Calculated properties

Within r²SCAN, Ti2NbSn (space group Ama2) is found to have a nearest-neighbour bond length d(Ti–Nb) of 2.62 Å, a closest Ti–Ti contact distance of 2.66 Å and a nearest-neighbour bond length d(Ti–Sn) of 2.91 Å.
YIrGa3 (space group Pm-3m) was studied in r²SCAN, where its nearest-neighbour bond length d(Ir–Ga) equals 2.65 Å and its nearest-neighbour bond length d(Y–Ga) equals 2.94 Å.
Within r²SCAN+U, Ba2CaV2Si4O14 (space group P1) is found to have a nearest-neighbour bond length d(Si–O) of 1.58 Å, a nearest-neighbour bond length d(V–O) of 1.84 Å, a nearest-neighbour bond length d(Ca–O) of 2.35 Å and a nearest-neighbour bond length d(Ba–O) of 2.53 Å.
BaCaSn6 (space group P-6m2) was studied in r²SCAN, where its closest Sn–Sn contact distance equals 3.07 Å, its nearest-neighbour bond length d(Ba–Sn) equals 3.57 Å and its nearest-neighbour bond length d(Ca–Sn) equals 3.57 Å.
Within r²SCAN+U, U6O11 (space group Cm) is found to have a nearest-neighbour bond length d(U–O) of 2.23 Å.
Within r²SCAN, MnNiSi (space group P-62m) is found to have a nearest-neighbour bond length d(Ni–Si) of 2.27 Å and a nearest-neighbour bond length d(Mn–Si) of 2.49 Å.
Within r²SCAN+U, Sc2AlCrO6 (space group R3) is found to have a nearest-neighbour bond length d(Al–O) of 1.88 Å, a nearest-neighbour bond length d(Cr–O) of 1.97 Å and a nearest-neighbour bond length d(Sc–O) of 2.05 Å.
LiHfIrSi (space group F-43m) was studied in r²SCAN, where its nearest-neighbour bond length d(Hf–Ir) equals 2.66 Å, its nearest-neighbour bond length d(Li–Hf) equals 2.66 Å and its nearest-neighbour bond length d(Li–Si) equals 2.66 Å.
Na4NiPd3O8 (space group C2/m) was studied in r²SCAN+U, where its nearest-neighbour bond length d(Pd–O) equals 2.02 Å, its nearest-neighbour bond length d(Ni–O) equals 2.06 Å and its nearest-neighbour bond length d(Na–O) equals 2.17 Å.
LaCuMgFeO6 (space group Pc) was studied in r²SCAN+U, where its nearest-neighbour bond length d(Fe–O) equals 1.81 Å, its nearest-neighbour bond length d(Cu–O) equals 1.82 Å, its nearest-neighbour bond length d(Mg–O) equals 2.07 Å and its nearest-neighbour bond length d(La–O) equals 2.32 Å.
Sr2IrPt3Sn4 (space group P-4m2) was studied in r²SCAN, where its nearest-neighbour bond length d(Pt–Sn) equals 2.66 Å, its nearest-neighbour bond length d(Ir–Sn) equals 2.67 Å and its nearest-neighbour bond length d(Sr–Sn) equals 3.47 Å.
Within r²SCAN, SrLa2ZrO6 (space group R3) is found to have a nearest-neighbour bond length d(Zr–O) of 2.09 Å, a nearest-neighbour bond length d(La–O) of 2.34 Å and a nearest-neighbour bond length d(Sr–O) of 2.42 Å.